Computed values

1. bixbyite diindium trioxide in Ia-3, no. 206, erbium replacing indium, C2 site of the In sublattice, no net charge, 1x10^20 defects per cm^3: HSE06 (partly with r2SCAN force constants) + T-matrix and Boltzmann transport (remark: the same calculation in r2SCAN missed its lab check) lattice thermal conductivity at 200 K 20.5 W/(m K), lattice thermal conductivity at 400 K 8.98 W/(m K), lattice thermal conductivity at 600 K 6.06 W/(m K)
2. C in Fd-3m, cubic, beryllium on a lattice site (Be_C), q = -2, n_def = 1 × 10²⁰ cm⁻³, no scattering by free carriers: HSE06 (partly with r2SCAN force constants) + T-matrix and Boltzmann transport (remark: the same calculation in r2SCAN missed its lab check on dopants that give free carriers; from a small supercell, whose images affect the defect strongly) lattice thermal conductivity at 200 K 3180 W/(m K), lattice thermal conductivity at 400 K 1060 W/(m K), lattice thermal conductivity at 600 K 749 W/(m K)
3. GaN, strontium on the gallium site (Sr_Ga), q = -1, defect density 1×10²⁰ cm⁻³, without phonon-carrier scattering, orientational average: r2SCAN + T-matrix and Boltzmann transport (remark: this method missed its lab check on dopants that give free carriers; the defect's scattering is probably a little low) lattice thermal conductivity at 200 K 134 W/(m K), lattice thermal conductivity at 400 K 80.7 W/(m K), lattice thermal conductivity at 600 K 60.1 W/(m K)
4. β-Si3N4, zirconium on the silicon site (Zr_Si), charge state 0, defect concentration 1×10²⁰ cm⁻³, orientational average: HSE06 (partly with r2SCAN force constants) + T-matrix and Boltzmann transport (remark: the same calculation in r2SCAN missed its lab check; may not be converged in the phonon mesh; this method makes the pure crystal's conductivity far too high) lattice thermal conductivity at 200 K 90.5 W/(m K), lattice thermal conductivity at 400 K 55.4 W/(m K), lattice thermal conductivity at 600 K 41.3 W/(m K)
5. wurtzite BeO, germanium on the beryllium site (Ge_Be), q = +2, defect density 1×10²⁰ cm⁻³, without phonon-carrier scattering, orientational average: HSE06 (partly with r2SCAN force constants) + T-matrix and Boltzmann transport (remark: the same calculation in r2SCAN missed its lab check on dopants that give free carriers; the defect's scattering is probably a little low) lattice thermal conductivity at 200 K 203 W/(m K), lattice thermal conductivity at 400 K 132 W/(m K), lattice thermal conductivity at 600 K 96.9 W/(m K)
6. MgO, yttrium on the magnesium site (Y_Mg), q = +1, n_def = 1 × 10²⁰ cm⁻³, no scattering by free carriers: r2SCAN + T-matrix and Boltzmann transport (remark: this method missed its lab check on dopants that give free carriers; the defect's scattering is probably a little low) lattice thermal conductivity at 200 K 58.2 W/(m K), lattice thermal conductivity at 400 K 30.5 W/(m K), lattice thermal conductivity at 600 K 20.4 W/(m K)
7. AlN, carbon on the nitrogen site (C_N), q = -1, defect density 1×10²⁰ cm⁻³, without phonon-carrier scattering, orientational average: PBEsol (partly with r2SCAN force constants) + T-matrix and Boltzmann transport (remark: the same calculation in r2SCAN missed its lab check on dopants that give free carriers; the defect's scattering is probably a little low; the change in the bonds probably reaches beyond the atoms calculated) lattice thermal conductivity at 200 K 501 W/(m K), lattice thermal conductivity at 400 K 184 W/(m K), lattice thermal conductivity at 600 K 112 W/(m K)
8. 4H-SiC, iridium on the carbon site (Ir_C), 4H phase, carbon k position, q = +1, 1×10²⁶ defects/m³, orientation-averaged, no scattering by free electrons or holes: PBEsol (partly with r2SCAN force constants) + T-matrix and Boltzmann transport (remark: the same calculation in r2SCAN missed its lab check on dopants that give free carriers; the defect's scattering is probably a little low; from a small supercell, whose images affect the defect strongly) lattice thermal conductivity at 200 K 158 W/(m K), lattice thermal conductivity at 400 K 106 W/(m K), lattice thermal conductivity at 600 K 80.5 W/(m K)